DFT results

r2SCAN+rVV10 gives H2O2 adsorbed on clean Si(100)-(2×2), primitive cell, buckled dimers (coverage 0.85 per nm², intact) (remark: at best metastable, as a reacted form is lower in r2SCAN+rVV10) a distortion energy of the surface on adsorption of 0.14 eV, a deformation energy of the adsorbate of 0.07 eV, an interaction energy between the distorted adsorbate and distorted surface of -1.26 eV, an E_ads,nl (nonlocal dispersion part of the adsorption energy) of -0.13 eV, a change in zero-point energy upon adsorption of 0.04 eV and a highest harmonic wavenumber of the adsorbate of 3292 cm-1. r2SCAN+rVV10 gives GeCl4 adsorbed on the fluorinated m-HfO2(-111) surface with a surface F density of 18.3 nm⁻² (coverage 0.76 per nm², intact) (remark: the surface is metastable, as it has a lower form) a distortion energy of the surface on adsorption of 0.02 eV, a deformation energy of the adsorbate of 0.01 eV, an interaction energy between the distorted adsorbate and distorted surface of -0.52 eV, an E_ads,nl (nonlocal dispersion part of the adsorption energy) of -0.36 eV, a change in zero-point energy upon adsorption of 0.01 eV and a highest harmonic wavenumber of the adsorbate of 454 cm-1. r2SCAN+rVV10 gives acetone adsorbed on bare Ir(111) (coverage 0.98 per nm², intact) a distortion energy of the surface on adsorption of 0.07 eV, a deformation energy of the adsorbate of 0.10 eV, an interaction energy between the distorted adsorbate and distorted surface of -1.09 eV and an E_ads,nl (nonlocal dispersion part of the adsorption energy) of -0.37 eV. r2SCAN+rVV10 predicts that SiMe2(NMe2)2 adsorbed on TiN(111), with a full layer of O in the places of the next N (coverage 1.08 per nm², intact) (remark: an idealized termination; a bond of the surface opens) has a distortion energy of the surface on adsorption of 1.69 eV, a deformation energy of the adsorbate of 0.62 eV, an interaction energy between the distorted adsorbate and distorted surface of -3.82 eV and an E_ads,nl (nonlocal dispersion part of the adsorption energy) of -0.62 eV.